Simulation summary

* amorphous InGaZnO4 (cooled at 270 K/ps), O atom (neighbours Ga at 1.86 Å (which has 5 O), Zn at 1.94 Å (4 O), In at 2.13 Å (5 O); 2.62 Å from the defect) at an O vacancy (charge 0; the missing O was bonded to 2 Ga and 1 Zn; nearest metals Zn at 1.6 Å, Ga at 1.8 Å, Ga at 1.8 Å, Zn at 3.2 Å and In at 3.4 Å), 1 eV broadening, energy scale calibrated to ZnO's measured peak: r2SCAN with half a core hole (remark: such values missed their lab check; a learned potential made the glass) onset of the O K-edge absorption (where the cross-section reaches 0.25 Mb) 530.75 eV, centroid of the O K-edge absorption (over 528 to 548 eV) 538.59 eV, peak energy of the O K-edge absorption (1st of 4 peaks) 531.4 eV, peak energy of the O K-edge absorption (2nd of 4 peaks) 535.7 eV, peak energy of the O K-edge absorption (3rd of 4 peaks) 539.7 eV, peak energy of the O K-edge absorption (4th of 4 peaks) 545.1 eV